1. amorphous Si3N4 with 4.3 NH2 and 4.3 NH per nm², reaction N-H* + HfCp(NMe2)3 → N-Hf(C5H5)(NMe2)2* + HNMe2 (HfCp(NMe2)3 = (cyclopentadienyl)tris(dimethylamido)hafnium) at a full inhibitor layer of acetic acid (bound by AcOH + NH2* → C2H3O2* + NH3; 4.3 per nm²), less one molecule per cell,, 1.16 nm² cell: r2SCAN+rVV10 (remark: one patch of a glass that a learned potential made; the slab has a lower form) Bader atomic charge of the H atom taking part in the reaction, at the transition state 0.50 e, Bader atomic charge of the Hf atom taking part in the reaction, at the transition state 2.36 e
2. α-cristobalite SiO<sub>2</sub>(101) surface with 4.9 NH<sub>2</sub>/nm², reaction N-H* + SiH3(NiPr2) → N-SiH3* + HNiPr2 (first ligand exchange), lateral cell size 1.63 nm²: r2SCAN+rVV10 (remark: the surface is metastable, as it has a lower form; charges from the smooth valence density) effective Bader charge at the TS geometry of the H atom taking part in the reaction 0.52 e, effective Bader charge at the TS geometry of the Si atom taking part in the reaction 2.69 e